{"formula": "Si(001)-(2×1) surface terminated with hydrogen except at the reaction site", "case": "band of the bend of SiH bonded to three Si (4 modes per cell) at the reacting site after the step Cl* + H* → HCl(g) (with one atom from each of two neighbouring top atoms that aren't dimerised (SiH-Cl and SiH-H); each site atom also has an outer H), 2.4 nm² cell", "xc": "DFT-PBEsol", "remark": "not checked against measurements; the product may have lower forms; rough, from few k-points", "sum of the two in-plane components of the infrared intensity per cell [km/mol]": 1200}
{"formula": "α-cristobalite SiO2(101) with 4.9 single silanols per nm²", "case": "band of the O-H stretch of OH bonded to Hf (the lower in wavenumber of 2 such; one mode per cell) at the reacting site after the step Hf-O-H* + SiH3(NiPr2) → Hf-O-SiH3* + HNiPr2 (earlier: HfCl4 binds at O-H and loses Cl as HCl, then H2O replaces the grafted group's Cl with OH, releasing HCl (three times)), 1.6 nm² cell", "xc": "rev-vdW-DF2", "remark": "not checked against measurements; the product may have lower forms", "IR intensity per cell with the field normal to the surface [km/mol]": 15}
{"formula": "(0001) face of beta-Si3N4 carrying 6.0 NH2 sites and 6.0 NH sites per nm²", "case": "band of the bend of NH bonded to two Si (3 modes per cell) at the reacting site before the step N-H* + Hf(OMe)4 → N-Hf(OMe)3* + MeOH, 1.5 nm² cell", "xc": "DFT-PBEsol", "remark": "not checked against measurements; rough, from few k-points", "sum of the two in-plane components of the infrared intensity per cell [km/mol]": 640}
{"formula": "Ge(110) covered with hydrogen except at the reacting site", "case": "band of the Ge-H stretch of GeH bonded to three Ge (2 modes per cell) at the reacting site after the step SiH3CH3(g) → SiH2CH3* + H* (at two bonded surface atoms (bare Ge and bare Ge)), 1.4 nm² cell", "xc": "rev-vdW-DF2", "remark": "not checked against measurements; the product may have lower forms", "IR intensity per cell with the field normal to the surface [km/mol]": 24}
{"formula": "bare AlN(10-10)", "case": "band of the antisymmetric deformation of CH3 bonded to N (mixed with the umbrella of CH3 bonded to N; the lower in wavenumber of 2 such; 2 modes per cell) at the reacting site after the step SiMe3(NMe2) → SiMe3* + NMe2*, 0.9 nm² cell", "xc": "DFT-PBEsol", "remark": "not checked against measurements; the product may have lower forms", "IR intensity per cell with the field normal to the surface [km/mol]": 2.8}